We ran RPBE//r2SCAN+rVV10 on a neutral Si atom on In's site in H-covered, 2×2-reconstructed InP(001) surface (one hydrogen atom per dimer, 1.39 nm² surface cell) (remark: r2SCAN+rVV10 missed its lab check) and found that its segregation energy from the tenth atomic layer to the second atomic layer (negative if favourable) is -0.27 eV, its segregation energy from the tenth atomic layer to the fourth atomic layer (negative if favourable) is -0.52 eV, its segregation energy from the tenth atomic layer to the sixth atomic layer (negative if favourable) is -0.14 eV and its segregation energy from the tenth atomic layer to the eighth atomic layer (negative if favourable) is -0.08 eV.

We ran r2SCAN+rVV10 on a neutral Ge atom on In's site in H-covered, 2×2-reconstructed InP(001) surface (one hydrogen atom per dimer, 1.39 nm² surface cell) (remark: this method missed its lab check) and found that its segregation energy from the tenth atomic layer to the second atomic layer (negative if favourable) is -0.40 eV, its segregation energy from the tenth atomic layer to the fourth atomic layer (negative if favourable) is -0.24 eV, its segregation energy from the tenth atomic layer to the sixth atomic layer (negative if favourable) is -0.06 eV and its segregation energy from the tenth atomic layer to the eighth atomic layer (negative if favourable) is -0.02 eV.